Calculated properties

Q: What does DFT (r2SCAN) give for an O atom (bonded to 1 Ga and 3 Zn; to 1 Ga and 2 Zn without the defect; 2.60 Å from the defect) at interstitial H (charge -1; as H on metal; nearest metals Zn at 1.7 Å, In at 1.9 Å, Ga at 2.9 Å, Zn at 3.4 Å and Zn at 3.5 Å) in amorphous mixed oxide of indium, gallium and zinc in the atomic proportions 1:1:2 (remark: such values missed their lab check; a learned potential made the glass; usually not the lowest form at this charge)?
A: The quadrupole coupling C_Q of ¹⁷O is -2.59 MHz and the field-gradient asymmetry η is 0.42.

Task: estimate the HSE06 on r²SCAN geometries result for an O atom (bonded to 1 In, 1 Ga and 1 Zn at 1.83 to 2.18 Å) in amorphous mixed oxide of indium, gallium and zinc in the atomic proportions 2:2:1 (pristine, quenched model 8) (remark: such values missed their lab check; a learned potential made the glass; the sign means little, as η is near 1).
Answer: quadrupole coupling C_Q of ¹⁷O -3.21 MHz

Task: estimate the DFT (r2SCAN) result for an O atom (bonded to 1 In and 2 Ga at 1.81 to 2.23 Å) in a-InGaZnO$_4$ at a low density of 5.24 g/cm³ (pristine, quenched model 3) (remark: such values missed their lab check; a learned potential made the glass).
Answer: quadrupole coupling C_Q of ¹⁷O 5.24 MHz and field-gradient asymmetry η 0.39

Q: What does LAK on r²SCAN geometries give for an O atom (bonded to 1 In, 1 Ga and 2 Zn; 3.94 Å from the defect) at interstitial H (charge -1; as H on metal; nearest metals In at 1.9 Å, In at 1.9 Å, Ga at 2.7 Å, Zn at 3.0 Å and Zn at 3.0 Å) in amorphous In-Ga-Zn oxide (In:Ga:Zn = 3:1:1) (remark: such values missed their lab check; a learned potential made the glass; usually not the lowest form at this charge; includes a lasting rearrangement of the glass)?
A: The quadrupole coupling C_Q of ¹⁷O is -3.33 MHz.

Q: What does DFT (r2SCAN) give for an O atom (bonded to 3 In and 1 Zn at 2.07 to 2.22 Å) in amorphous mixed oxide of indium, gallium and zinc in the atomic proportions 5:1:6 (pristine, quenched model 3) (remark: such values missed their lab check; a learned potential made the glass)?
A: The quadrupole coupling C_Q of ¹⁷O is 2.96 MHz and the field-gradient asymmetry η is 0.41.

Q: What does DFT (r2SCAN) give for an O atom (neighbours Ga at 1.88 Å (which has 5 O), Ga at 2.02 Å (6 O), In at 2.17 Å (6 O), In at 2.33 Å (6 O); 2.68 Å from the defect) at an O vacancy (charge +2; the missing O was bonded to 1 In and 2 Ga; nearest metals Ga at 2.1 Å, In at 2.1 Å, Ga at 2.2 Å, Ga at 2.6 Å and Ga at 3.4 Å) in amorphous In-Ga oxide (In:Ga = 1:2) (remark: such values missed their lab check; a learned potential made the glass; includes a lasting rearrangement of the glass)?
A: The quadrupole coupling C_Q of ¹⁷O is 0.58 MHz and the field-gradient asymmetry η is 0.03.

Q: What does LAK on r²SCAN geometries give for an O atom (bonded to 2 In, 1 Ga and 1 Zn; to 1 In, 1 Ga and 2 Zn without the defect; 2.68 Å from the defect) at interstitial H (charge -1; as H on metal; nearest metals Ga at 1.6 Å, Zn at 2.1 Å, In at 3.1 Å, Zn at 3.2 Å and In at 3.3 Å) in amorphous mixed oxide of indium, gallium and zinc in the atomic proportions 3:1:2 (remark: such values missed their lab check; a learned potential made the glass; usually not the lowest form at this charge; includes a lasting rearrangement of the glass)?
A: The quadrupole coupling C_Q of ¹⁷O is 1.85 MHz.

Task: estimate the DFT (r2SCAN) result for an O atom (bonded to 3 In and 1 Zn; 2.89 Å from the defect) at an O vacancy holding one H (charge -1; as H on metal; the missing O was bonded to 3 In; nearest metals In at 1.9 Å, In at 2.0 Å, In at 2.4 Å, In at 2.7 Å and Zn at 4.0 Å) in amorphous In-Zn mixed oxide with a molar In-to-Zn ratio of 5:1 (remark: such values missed their lab check; a learned potential made the glass; the structure isn't a minimum in HSE06; it may ionize in a larger cell; metals trap two of the electrons, and in HSE06 such forms are almost never as stable as charge +1).
Answer: quadrupole coupling C_Q of ¹⁷O 1.21 MHz and field-gradient asymmetry η 0.85